DFT results

r²SCAN run on EuNbO4 (C2/c), Hf substituting for Eu, 1 in 4 finished: electronic DOS in a window of about ±0.4 eV centered on the Fermi energy = 0.193 states/eV per atom, degree of spin polarisation around E_F = 100 %, M_tot per cell = 19 μ_B, maximum local spin moment = 6.097 μ_B
r²SCAN-L run on SrMgAlSn₂ (I4̄m2) finished: electronic DOS in a window of about ±0.4 eV centered on the Fermi energy = 0.369 states/eV per atom